First-principles data

Formula; Space group; Case; Method; Remark; Result
CdHg2Te3; Cmc21; -; DFT-HSE06; -; hole mass (harmonic mean over directions) 0.114 m_e
Cs2TiCl4Br2; C2/m; -; DFT-PBEsol; doubtful; hole mass (harmonic mean over directions) 2.485 m_e
lanthanum yttrium copper oxide LaYCu2O4; P-3m1; 1 + 1 superlattice; DFT-r2SCAN; doubtful; hole mass (harmonic mean over directions) 3.000 m_e
calcium lanthanum bismuth telluride CaLaBiTe; R3m; -; DFT-r2SCAN; -; hole mass (harmonic mean over directions) 0.419 m_e
cesium lithium phosphide CsLi2P; R-3m; -; DFT-r2SCAN; -; hole mass (harmonic mean over directions) 0.511 m_e
silver indium aluminum selenide AgIn4AlSe8; P-42m; -; r2SCAN+SOC; doubtful; hole mass (harmonic mean over directions) 1.044 m_e
BaSrSb2O4Cl2; Amm2; -; r2SCAN+D3(BJ)-ATM; -; "hole mass (harmonic mean over directions) 2.728 m_e; highest zone-centre vibration of the computed cell 606.1 cm⁻¹; energy of mixing from SrSbO2Cl and BaSbO2Cl in the Cmcm structure 4.928 meV/atom"
ZrSi3C4; P-4m2; -; GFN1-xTB (tight binding); doubtful; hole mass (harmonic mean over directions) 1.485 m_e